DFT results

## Zr2MoSi2 [P4/mbm], In substituting for Si, 1 in 12
GGA-PBEsol results
average DOS within approximately ±0.4 eV of the Fermi level: 0.414 states/eV per atom

## ZnSbI [C2/c], Ag substituting for Zn, 1 in 10
HSE06+D3(BJ) results
calculated maximum gap around the Fermi energy: 0.686 eV
calculated energy of the lowest unoccupied state relative to the highest occupied state: 0.000 eV

## GeSi3C [R3m], Co substituting for Si (site 3 of 6), 1 in 18
r²SCAN+rVV10 results
average DOS within approximately ±0.4 eV of the Fermi level: 0.158 states/eV per atom

## VCr3Ru4 [Im-3m, cubic]
GGA-PBEsol results
Poisson's ratio (Voigt–Reuss–Hill average): 0.361
v_L (polycrystal): 6.106 km/s
v_t (polycrystal): 2.844 km/s
Debye temperature from elastic constants: 406.9 K

## PdAuAl4 [P4/mmm, tetragonal]
HSE results
calculated band-gap energy: 0.00 eV

## Nb2CN [Imm2], (100) surface, 8.9 Å film
GGA-PBEsol results
workfunction: 4.04 eV

## TiMo3Ga2C2 [P3m1, trigonal]
GGA-PBEsol results
volume: 13.0 A^3/atom

## MgPd14In [P4/mmm, tetragonal], neutral H_i center, vs. pure elements, 32 atoms/cell
MS-PBEl results
remark: doubtful: it includes the strain energy of another functional's geometry
formation enthalpy: -0.02 eV

## MoCrAs4 [Cm, monoclinic]
r²SCAN+rVV10 results
average DOS within approximately ±0.4 eV of the Fermi level: 0.433 states/eV per atom

## Pt5ZnAl2 [Cmmm, orthorhombic], neutral Al_Zn center, vs. pure elements, 32 atoms/cell
r²SCAN+rVV10 results
formation enthalpy: -1.07 eV

## VMnRuCo (110) [F-43m, cubic], 8.2 Å thick film
optB86b-vdW results
remark: doubtful: it includes the strain energy of another functional's geometry
surface energy: 2.72 J/m²

## ordered InP0.25As0.75 (100) [Pmn21, orthorhombic], 10.7 Å thick film
PBEsol+D3 results
E_vac − E_VBM: 4.94 eV

## V2Ru, (0001)-cut slab, ~13 Å thick ({111} of the parent cubic lattice)
optB86b-vdW results
workfunction: 4.14 eV

## Mn2IrCo2NiGa2 [P-4m2]
PBEsol+DMFT results
maximum PM-phase persistent d-shell moment: 3.501 Bohr magnetons
largest instantaneous d-shell magnetic moment: 3.672 Bohr magnetons

## MgRh2In (110) [Fm-3m, cubic], 8.9 Å thick film
r²SCAN results
surface energy: 1.67 J/m²

## ScGe3 [Cmcm, orthorhombic]
HSE results
average DOS within approximately ±0.4 eV of the Fermi level: 0.286 states/eV per atom

## La3Pd [Cmcm, orthorhombic], neutral V_La center (14-fold site), 24 atoms per supercell
optB88-vdW results
average DOS within approximately ±0.4 eV of the Fermi level: 1.281 states/eV per atom

## CdSiSb2 [I-42d]
PET-OMat-S+D3(BJ) (machine-learned potential) results
incompressibility: 49 GPa

## Ti6Al2N [Fm-3m, cubic], Zr_Ti center, site fraction 1/24
PET-OMat-S (machine-learned potential) results
substitution energy E_sub: 0.28 eV

## CaPb2Te3, (010)-cut slab, roughly 10 Å in thickness, outermost Ca sites occupied by Zn
GGA-PBEsol results
electron affinity χ: 4.55 eV

## Mg2Zn2S3Se [P4/mmm, tetragonal]
PET-OMat-S (machine-learned potential) results
volume: 18.0 A^3/atom

## Fr2Se3 [Cmc21, orthorhombic]
r²SCAN results
volume: 41.2 A^3/atom

## PtSeTe [P21/m]
GGA-PBEsol results
shortest interatomic distance d_min: 2.545 Å

## PtPdTeSe3 [Pc, monoclinic], neutral Pd_i center, 24 atoms per supercell
HSE results
average DOS within approximately ±0.4 eV of the Fermi level: 0.186 states/eV per atom

## VMn2Ga (110) [Fm-3m, cubic], 8.1 Å thick film
LDA results
remark: doubtful
average DOS within approximately ±0.2 eV of the Fermi level: 1.022 states/eV per atom
DOS spin polarization near E_F: -31.07 %
maximum local spin moment: 2.956 Bohr magnetons

## Ag5Cu3 [Pmm2, orthorhombic]
r²SCAN+SOC results
average DOS within approximately ±0.4 eV of the Fermi level: 0.271 states/eV per atom

## CsKSiH6 [F-43m, cubic], In_Si center, site fraction 1/8
r²SCAN+D3(BJ)-ATM results
substitution energy E_sub: 3.23 eV

## FePt2Ni2 [R3m, rhombohedral]
EAM (force field) results
remark: without LO-TO splitting
ω_max(Γ): 277 cm-1

## In3GaN2As2 (010) [Cm, monoclinic], 5.7 Å thick film
HSE results
calculated band-gap energy: 1.32 eV

## Ga3Al4P2As5 [R3m], Sn substituting for As (site 1 of 5), 1 in 15
LDA results
calculated maximum gap around the Fermi energy: 0.436 eV
calculated energy of the lowest unoccupied state relative to the highest occupied state: 0.000 eV

## K2NaGaH6 [Fm-3m, cubic]
PBEsol+D3(BJ) results
orientationally averaged effective hole mass (harmonic average): 0.691 m0

## D4-ordered AgSbTe2 (110), 15.0 Å thick film
mBEEF results
remark: doubtful: it includes the strain energy of another functional's geometry
surface energy: 0.23 J/m²